First-principles data

1. (111) face of silicon with one chlorine atom bonded to each outermost atom, recoil ejection of Si from the surface, kick along the outward normal to the Si atom, which has 4 Si-Si bonds to the surface and lies 2.83 Å below the highest atom, 1.15 nm² cell at 0 K: r2SCAN molecular dynamics (remark: this method missed its lab check on differences between elements' cohesive energies; it passes close to another atom) threshold recoil energy 13.6 eV, ratio of the threshold recoil energy to the frozen-atom removal energy 1.52
2. bare diamond(100), with symmetric dimers (2×1), recoil ejection of C from the surface, kick along the outward normal to the C atom, which has 3 C-C bonds to the surface and is outermost, 1.01 nm² cell at 0 K: r2SCAN molecular dynamics (remark: this method missed its lab check on differences between elements' cohesive energies) threshold recoil energy 12.7 eV